## orthorhombic (Pca2_1) ZrO2(111) ferroelectric capacitor with Ru(0001) electrodes at zero bias, 6 cation planes thick, hcp Ru strained to fit the film, abrupt single-domain model, polarization counted from cubic fluorite, with 1/2 O removed and 1/2 N added for each outermost cation at its top interface, polarized away from the top interface, at the interface that the polarization points away from
r2SCAN+rVV10 results
remark: not checked against measurements
number of contacts per unit area between film N and electrode Ru atoms: 13.1 per nm²
shortest contact distance between film N and electrode Ru atoms: 2.02 Å
mean contact distance d(N_film–Ru_electrode): 2.07 Å
number of contacts per unit area between film O and electrode Ru atoms: 4.4 per nm²
shortest contact distance between film O and electrode Ru atoms: 2.16 Å
mean contact distance d(O_film–Ru_electrode): 2.22 Å